First-principles data

Formula & Functional & Remark & E$_{c}$ − E$_{F}$ at the interface [eV] & E$_{F}$ − E$_{v}$ at the interface [eV] \\
\hline
tetragonal MoSi$_{2}$ (110) on top of orthorhombic Sr$_{2}$PdO$_{3}$ (001) & r²SCAN+rVV10 with HSE06 band edges & this method failed a lab check: a barrier's change between two metals on one substrate & 0.488 & 1.54 \\
V (100)/ZrSe$_{2}$ monolayer junction & r²SCAN+rVV10 with HSE06 band edges & the sheet didn't stay whole; this method failed a lab check: a barrier's change between two contacts, against spectra & 0.434 & 0.608 \\